Calculated properties

Task: estimate the rev-vdW-DF2//r²SCAN+rVV10 result for the reaction O-H* + MoO2Cl2 → O-MoO2Cl* + HCl at a full inhibitor layer of acetylacetone (enol) (bound by Hacac → C5H7O2* + H*; 0.7 per nm²) on amorphous SiO2 surface with an OH density of 4.1 nm⁻² (1.45 nm² supercell) (remark: not checked against measurements; one patch of a glass that a learned potential made; the slab has a lower form).
Answer: transition-state energy (relative to the separated reactants) -0.16 eV, activation barrier (from the adsorbed state) 0.65 eV, reaction energy (from the separated reactants to the adsorbed products) -0.64 eV and reaction energy (from the separated reactants to the separated products) -0.14 eV